Simulation summary

rev-vdW-DF2 gives Al(CH<sub>3</sub>CH(CH<sub>2</sub>)CH<sub>3</sub>)I2 on the Al-terminated Al<sub>3</sub>Ti(110) surface (remark: an adsorbate has partly split; some starts fell apart, so it may be short-lived) a nearest surface Ti distance from adsorbate Al of 2.75 Å, a shortest aluminum-aluminum bond from adsorbate to surface of 2.98 Å, a nearest surface Al distance from adsorbate I of 2.71 Å, an intra-adsorbate Al–C bond length of 2.00 Å, a longest C-C bond length in the adsorbate of 1.54 Å and a longest aluminum-iodine bond length in the adsorbate of 3.05 Å.